beta-NaS (P63/mmc) was studied in PET-OMAD-S (machine-learned potential), where its E − E(P-62m) equals -5.88 meV per atom.